Computed values

When rhombohedral AcHI₂ in R3m is calculated with r2SCAN+rVV10 shifted to the HSE06 gap, the direct absorption edge (α = 1 μm⁻¹) is 4.61 eV, the calculated absorption onset relative to the band gap is 0.23 eV, the direct absorption edge (α = 10 μm⁻¹) is 4.86 eV, the α_direct at λ = 589 nm is 0.00 per μm and the limiting efficiency of a 0.5-micrometre-thick solar cell based on the direct absorption spectrum is 0.0 %.
We ran r²SCAN on trigonal Sc₄CBi₂N in P3̄m1 and found that its density of states at the Fermi energy is 0.46 per eV per atom.
We ran r²SCAN on rhombohedral ReAgCl₆ in R3̄ and found that its μ_0M_s is 0.12 T and its spin polarization at the Fermi level is 100 %.
We ran r²SCAN on triclinic PtB in P1̄ and found that its optical dielectric constant (real part, 633 nm) is 16 and its ε2 at 633 nm is 16.
We ran r²SCAN on ScTi3Rh12 in P4/mmm (remark: metallic, and in good metals electrons carry most of the heat) and found that its ratio of bulk to shear moduli (K/G) is 1.93, its longitudinal wave velocity is 6.20 km/s, its transverse acoustic velocity is 3.43 km/s, its average sound speed v_avg is 3.83 km/s, its θD is 471 K and its minimum lattice thermal conductivity is 1.2 W/m-K.
When orthorhombic PuCuFrS₃ in Cmcm is calculated with r2SCAN+rVV10, the mean Bader atomic volume of francium is 40.1 Å³, the mean Bader atomic volume of copper is 13.4 Å³, the mean Bader atomic volume of plutonium is 18.5 Å³ and the mean Bader atomic volume of sulfur is 29.0 Å³.
We ran r²SCAN on tetragonal Zn₄Cu₂Sr in I4/mmm and found that its magnitude of CQ(Cu) is 8.84 MHz, its position of the highest-frequency peak in the copper NQR spectrum is 4.42 MHz, its Vzz at the Zn nucleus is 2.58 ×10²¹ V/m², its ηQ(Zn) is 0.73, its magnitude of CQ(Zn) is 7.60 MHz and its position of the highest-frequency peak in the zinc NQR spectrum is 2.10 MHz.
When Cu9Ag in Pmmm is calculated with r²SCAN, the CIELAB lightness L* is 85, the a* (CIELAB colour) is 1, the CIELAB b* (+ yellow, − blue) is 8 and the CIELAB chroma C* is 8.
We ran r2SCAN+U on rhombohedral UIn₂NaCl₆ in R3 and found that its μ_0M_s is 0.11 T.
When FrLaS2 in R-3m is calculated with r2SCAN+rVV10, the conduction-band density-of-states effective mass is 1.3 m0, the NC (300 K) is 3.8e+19 cm⁻³, the energy offset of the second conduction band from the first is 1.36 eV, the hole effective mass mp* is 1.4 m0, the mdh* is 4.8 m0 and the effective density of states in the valence band at 300 K is 2.7e+20 cm⁻³.
When orthorhombic Ni₂ZrHf in Amm2 is calculated with r²SCAN, the unscreened Drude ħω_p is 3.72 eV, the smallest eigenvalue of the unscreened plasma frequency tensor is 3.36 eV, the lowest plasmon energy ħω_pl is 15.67 eV, the plasmonic quality factor −ε1/ε2 at 633 nm is 0.02, the solar absorptance αs (opaque) is 41 % and the fraction of daylight transmitted by a 10-nm-thick film is 23 %.
When La6RuGa3 in P21/c is calculated with r²SCAN, the mean Bader atomic volume of lanthanum is 26.1 Å³, the mean Bader atomic volume of ruthenium is 28.1 Å³ and the mean Bader atomic volume of gallium is 34.1 Å³.
When triclinic C₁₆H₁₃FN₂O₂ in P1̄ is calculated with r2SCAN+SOC, the r2SCAN gap with SOC is 2.62 eV.
When hexagonal RhAgO₂ in P6₃/mmc is calculated with r²SCAN, the modulus of rigidity (G) is 39.2 GPa, the modulus of elasticity in tension is 109 GPa, the Poisson's ratio ν is 0.39, the density ρ is 7.91 g cm⁻³, the bulk modulus (K) is 160 GPa and the universal anisotropy is 3.7.
When orthorhombic SeOF₂ in Pca2₁ is calculated with r2SCAN+rVV10, the energy above the ground-state hull is 0.0 meV per atom, the cohesive energy Ec is 3.30 eV/atom and the density ρ is 3.59 g cm⁻³.
We ran r2SCAN+rVV10 on monoclinic BiAgSrSe₃ in P2₁/m and found that its incompressibility is 46 GPa.
We ran r²SCAN on Zr3Zn2 in P4/mmm and found that its incompressibility is 108 GPa.
We ran r²SCAN on monoclinic NdK₂P₅O₁₅ in Cc and found that its incompressibility is 52 GPa.
We ran r²SCAN on trigonal Ga₆Pt₂Pd in P3̄m1 and found that its C_abs/V of a small sphere in water (400–700 nm) is 28 μm²/μm³ and its C_abs/V of a small sphere in water (700–1350 nm) is 1.7 μm²/μm³.
We ran r²SCAN on CaGa3Al4 in P4/mmm and found that its CIELAB lightness L* is 83, its a* (CIELAB colour) is 5, its CIELAB b* (+ yellow, − blue) is -7 and its CIELAB chroma C* is 8.
We ran r²SCAN on NbO2F in Ima2 and found that its atomic volume is 15.0 Å³/atom.
When orthorhombic NpLi₂Se₃ in Cmmm is calculated with r²SCAN, the hole effective mass along the b axis is 1.2 m0, the hole effective mass along c is 1.3 m0 and the m*h,a is 3.5 m0.
When orthorhombic Al₂Ag₉Ca₃ in Immm is calculated with r²SCAN, the C_abs/V of a small sphere in water (400–700 nm) is 26 μm²/μm³ and the C_abs/V of a small sphere in water (700–1350 nm) is 3.0 μm²/μm³.
When rhombohedral In₂CeCsI₆ in R3 is calculated with r2SCAN+U shifted to the HSE06 gap, the direct absorption edge (α = 1 μm⁻¹) is 3.28 eV, the calculated absorption onset relative to the band gap is 0.42 eV, the direct absorption edge (α = 10 μm⁻¹) is 4.42 eV, the α_direct at λ = 589 nm is 0.00 per μm and the limiting efficiency of a 0.5-micrometre-thick solar cell based on the direct absorption spectrum is 1.4 %.